thermal ALD of Mo on Mo(110) from MoCp(CO)2(NO), then chd (doses: 10 Pa for 2 s then 100 Pa for 10 s, with 5 s purges, chd: 1,3-cyclohexadiene) was studied in a mean-field microkinetic model on r²SCAN+rVV10//rev-vdW-DF2 (worse than guessing on published processes) (remark: this model missed its lab check; the model has no sink for the precursor's carbon, so any that stays limits growth; no growth of Mo, with solid C favoured; that may be false, as this functional puts deposition too far uphill), where its net Mo atom uptake per ALD cycle at 100 °C equals 0.00 atoms/nm², its net Mo atom uptake per ALD cycle at 200 °C equals 0.00 atoms/nm², its net Mo atom uptake per ALD cycle at 300 °C equals 0.00 atoms/nm² and its net Mo atom uptake per ALD cycle at 400 °C equals 0.00 atoms/nm².